DFT results

PBEsol predicts that SrZnOTe (space group P63mc) (+0.75% biaxial strain in the (10-10) plane) has a lowest q = 0 optical phonon frequency ν_opt (minus sign if imaginary) of 38.79 1/cm, an average high-frequency dielectric constant of 6.183 and a directionally averaged long-wavelength refractive index of 2.487.
PBEsol gives MgHfF6 (space group R-3) (remark: without LO-TO splitting) a highest phonon wavenumber at q = 0 (without LO–TO splitting) of 655 1/cm.
PBEsol predicts that orthorhombic Pb₂BeSSe₂ (space group Imm2, #44) (remark: without LO-TO splitting) has a highest phonon wavenumber at q = 0 (without LO–TO splitting) of 303 1/cm.
r²SCAN+rVV10 predicts that InGaTe2S (space group Cm) has a CBM effective mass of 0.17 m_e.
LDA gives tetragonal Cd₄ZnSeTe₄ (space group I4̄m2, #119) a CBM effective mass of 0.06 m_e.
PBEsol gives monoclinic Fe₂As₂O₇ (space group C2/m, #12) a lowest q = 0 optical phonon frequency ν_opt (minus sign if imaginary) of -74.57 1/cm.
PBEsol gives monoclinic Ba₂Sr₂AsSbI₂ (space group P2/m, #10) (remark: without LO-TO splitting) a highest phonon wavenumber at q = 0 (without LO–TO splitting) of 140 1/cm.
vdW-DF2 gives monoclinic Ba₂LaTaO₆ (space group C2/m, #12) (biaxial ε∥ = -2%, (001) plane) an average volume per atom of 17.0 A^3/atom.
r²SCAN+rVV10 gives rhombohedral Cu₂MoBr₆ (space group R3̄, #148) (remark: doubtful: the run may have ended in a false, metastable or unconverged electronic or spin state; without LO-TO splitting) a highest phonon wavenumber at q = 0 (without LO–TO splitting) of 231 1/cm.
r²SCAN gives orthorhombic TiMo₂TaSi₄ (space group Pmm2, #25) an average volume per atom of 15.1 A^3/atom.
r²SCAN gives tetragonal VAu₄ (space group I4/mmm, #139) (biaxial ε∥ = +3%, (001) plane) an average volume per atom of 16.9 A^3/atom.
DD-RSH-CAM predicts that Pb2CdS3 (space group Immm) (+1.5% biaxial strain in the (001) plane) has a theoretical minimum direct band gap of 1.738 eV.
r²SCAN predicts that hexagonal V₄N₂AsSb (space group P6̄m2, #187) (keeping the Ti₄N₂AsSb lattice) has a density of states N(E) averaged over approximately EF ± 0.2 eV of 1.004 states/eV per atom.
PBEsol gives TiW3 (space group Immm) (on the lattice of TiCr3) a lowest q = 0 optical phonon frequency ν_opt (minus sign if imaginary) of 189.8 1/cm.
WC gives orthorhombic TaMo₅ (space group Cmmm, #65) (at a pressure of 15 GPa) a density of states N(E) averaged over approximately EF ± 0.2 eV of 0.496 states/eV per atom.
r²SCAN predicts that hexagonal In₂GaAlO₆ (space group P6̄m2, #187) (at a pressure of 10 GPa) has a unit cell dimension a of 3.245 angstrom, a lattice parameter c of 11.79 angstrom, a crystallographic density Dx of 6.523 g/cc, an average nearest-neighbor distance ⟨dNN⟩ of 1.931 angstrom, a shortest bond length from O to its first coordination sphere of 1.837 angstrom and a d_max from O to its first coordination shell of 2.152 angstrom.